DFT results

| formula | space group | system | method | remark | result |
|---|---|---|---|---|---|
| Sr2AlTaO6 | C2/m | - | PBEsol | without LO-TO splitting | highest phonon wavenumber at q = 0 (without LO–TO splitting) 856 cm^-1 |
| CsAuH3 | I4/mmm | - | r2SCAN | - | hole effective mass (harmonic mean over directions) 0.635 m_0 |
| La3AuCu2 | P4/mmm | - | PET-OMAD-S (machine-learned potential) | - | GH 13.27 GPa; polycrystalline Young's modulus (Hill) 37.27 GPa; second-order elastic constant C11 78.55 GPa; second-order elastic constant C12 58.68 GPa; second-order elastic constant C13 58.80 GPa; second-order elastic constant C33 75.21 GPa |
| PdNiGe2Si2 | R-3m | - | SevenNet-0 (machine-learned potential) | doubtful: it relaxed to a cell whose proportions differ from the given one's by over 8%; without LO-TO splitting | highest phonon wavenumber at q = 0 (without LO–TO splitting) 268 cm^-1 |
| tetragonal Ag2BrI | P4_2cm, tetragonal | - | G0W0+BSE | - | refractive index at λ = 589 nm from the Bethe–Salpeter equation 2.231 |
| cubic RuSn | Pm-3m, cubic | - | PBEsol | without LO-TO splitting | highest phonon wavenumber at q = 0 (without LO–TO splitting) 166 cm^-1 |
| SnSiSe4 | I-4 | - | LDA | doubtful: it includes the strain energy of another functional's geometry | E_f -0.3 eV atom⁻¹ |
| tetragonal LaPdMnGe2 | I-4m2, tetragonal | (110) plane strained biaxially by +2% | LDA | - | mean density of states in a window of roughly ±0.2 eV centred on EF 0.590 states/eV per atom; spin polarisation near the Fermi level -3.91 %; largest atomic spin magnetic moment 3.369 μB |
| rhombohedral CaZnGe2 | R-3m, rhombohedral | - | r2SCAN | - | theoretical density 4.934 g/cm3; mean NN distance 2.729 angstrom; unit cell dimension a 4.313 angstrom; length of lattice vector c 15.71 angstrom; mean bond length between the Ge site and its 3 nearest neighbours 2.600 angstrom |
| orthorhombic Sr2ZnO3 | Immm, orthorhombic | - | PBEsol | - | calculated direct gap Eg,dir 2.458 eV |
| cubic TiV4W | F-43m, cubic | (001) plane strained biaxially by +2% | HSEsol | doubtful: the cells may differ in a second way, such as a distortion that only some of them made, so their differences needn't come from the stated change | mean density of states in a window of roughly ±0.2 eV centred on EF 0.607 states/eV per atom; energy difference ΔE with respect to the unstrained lattice -1.792 meV per atom; ⟨σ∥⟩ (tension positive) 2.804 GPa |
| hexagonal AgCuGa2O4 | P-6m2, hexagonal | (0001) plane strained biaxially by -2.4% | PBEsol | - | V/N 11 Å³ per atom |